Simulation summary

GGA-PBEsol gives 15R-zinc sulfide (R3m) ([11-20] axis strained by -3.6%, remaining dimensions unchanged) a mean distance to the nearest neighbour of 2.290 Å, a shortest distance from S to its first shell of neighbours of 2.289 Å and a longest distance from S to its first shell of neighbours of 2.302 Å.
GGA-PBEsol predicts that Sc2GaAlO6 (R3) (on the lattice of In2GaAlO6) has a mean distance to the nearest neighbour of 1.994 Å and a mean distance from the Sc site to its 6 nearest neighbours of 2.142 Å.
GGA-PBEsol gives ordered Hf$_{0.5}$Zr$_{0.5}$O$_{2}$ (P-4m2) (ε$_{biax}$ = +2% in the (001) plane, all other strains zero) a mean distance to the nearest neighbour of 2.084 Å, a shortest distance from Zr to its first shell of neighbours of 2.089 Å and a longest distance from Zr to its first shell of neighbours of 2.089 Å.
GGA-PBEsol predicts that HfZr$_{3}$Ti$_{2}$N$_{6}$ (Cm) (ε$_{biax}$ = +1% in the (001) plane, all other strains zero) has a mean distance to the nearest neighbour of 2.190 Å, a shortest distance from Ti to its first shell of neighbours of 2.110 Å and a longest distance from Ti to its first shell of neighbours of 2.257 Å.
GGA-PBE gives NiAl$_{2}$ (Immm) (+3.6% shear, axes [010] and [001]) a mean distance to the nearest neighbour of 2.540 Å, a shortest distance from Ni to its first shell of neighbours of 2.546 Å and a longest distance from Ni to its first shell of neighbours of 2.730 Å.
GGA-PBEsol gives ordered Si$_{0.5}$Ge$_{0.25}$Sn$_{0.25}$ (P-4m2) (ε$_{biax}$ = +2% in the (001) plane, all other strains zero) a mean distance to the nearest neighbour of 2.503 Å, a shortest distance from Si to its first shell of neighbours of 2.473 Å and a longest distance from Si to its first shell of neighbours of 2.593 Å.
GGA-PBE gives Mo$_{6}$IrPt (Pm-3) (+3.38% shear, axes [110] and [001]) a mean distance to the nearest neighbour of 2.561 Å, a shortest distance from Ir to its first shell of neighbours of 2.771 Å and a longest distance from Ir to its first shell of neighbours of 2.815 Å.
LDA predicts that TiWO$_{5}$ (Amm2) ([010] axis strained by +1.6%, remaining dimensions unchanged) has a mean distance to the nearest neighbour of 1.882 Å, a shortest distance from W to its first shell of neighbours of 1.819 Å and a longest distance from W to its first shell of neighbours of 1.982 Å.
GGA-PBEsol predicts that Tl$_{2}$CS (R-3m) (lattice parameters set to In$_{2}$CS values) has a mean distance to the nearest neighbour of 2.489 Å and a mean distance from the Tl site to its 3 nearest neighbours of 2.418 Å.
r²SCAN predicts that Sr2InVO6 (Fm-3m) (+0.75% shear strain between [110] and [001]) has a mean distance to the nearest neighbour of 2.082 Å, a shortest distance from V to its first shell of neighbours of 1.870 Å and a longest distance from V to its first shell of neighbours of 1.870 Å.
GGA-PBEsol predicts that Fe$_{2}$PtNi$_{2}$ (R-3m) (lattice parameters set to Fe$_{2}$CoNi$_{2}$ values) has a mean distance to the nearest neighbour of 2.397 Å and a mean distance from the Pt site to its 12 nearest neighbours of 2.540 Å.
GGA-PBEsol predicts that ordered Sc$_{0.5}$Al$_{0.5}$N (P4/mmm) ([100] axis strained by +2%, remaining dimensions unchanged) has a mean distance to the nearest neighbour of 2.155 Å, a shortest distance from Al to its first shell of neighbours of 2.155 Å and a longest distance from Al to its first shell of neighbours of 2.168 Å.
GGA-PBEsol predicts that CoAgCu$_{2}$Al$_{6}$ (P3m1) ([0001] axis strained by +1.6%, remaining dimensions unchanged) has a mean distance to the nearest neighbour of 2.444 Å, a shortest distance from Cu to its first shell of neighbours of 2.444 Å and a longest distance from Cu to its first shell of neighbours of 2.891 Å.
GGA-PBE predicts that chalcopyrite copper aluminum ditelluride ([110] axis strained by +2.4%, remaining dimensions unchanged) has a mean distance to the nearest neighbour of 2.631 Å, a shortest distance from Al to its first shell of neighbours of 2.674 Å and a longest distance from Al to its first shell of neighbours of 2.689 Å.
GGA-PBE gives Ba$_{2}$AgSb (Fm-3m) (ε$_{biax}$ = +1% in the (110) plane, all other strains zero) a mean distance to the nearest neighbour of 3.627 Å, a shortest distance from Sb to its first shell of neighbours of 3.629 Å and a longest distance from Sb to its first shell of neighbours of 3.650 Å.
GGA-PBEsol predicts that NiCu$_{4}$ (R-3m) (+1.2% shear, axes [1-100] and [0001]) has a mean distance to the nearest neighbour of 2.481 Å, a shortest distance from Ni to its first shell of neighbours of 2.471 Å and a longest distance from Ni to its first shell of neighbours of 2.495 Å.